Calculations on a S-for-Br substitution in InOBr (Pmmn, No. 59) (25% S doping) with PBE+D3(BJ) yield a M_tot per cell of 1 Bohr magnetons and a largest local spin magnetic moment μ_spin of 0.446 Bohr magnetons.